Calculated properties

| formula | symmetry | method | lowest optical phonon frequency at Γ (imaginary shown as negative) [cm-1] | average ε_∞ | mean long-wavelength refractive index |
|---|---|---|---|---|---|
| Cd2GaNaSe4 | No. 82 | r2SCAN | 44.42 | 5.738 | 2.396 |